DFT results

At the HISS level, orthorhombic ordered Mg₀.₂₅Zn₀.₇₅Se₀.₇₅Te₀.₂₅ (Pmm2) shows a frequency of the lowest Γ-point optical mode (negative values denote imaginary frequencies) of 53.08 cm⁻¹.

According to GW (G0W0 from PBEsol), triclinic Bi2 Cs2 O5 (P1) (-1.5% [100] uniaxial strain) has a calculated smallest valence-to-conduction band gap at the same k-point of 2.783 eV.

At the r2SCAN level, monoclinic S4 Sr1 (P2/m) shows an E_form of -0.81 eV/atom.

According to MS2, tetragonal Al1 Ru3 Ti2 (P4/mmm) has an average DOS within approximately ±0.2 eV of the Fermi level of 0.396 states/eV per atom.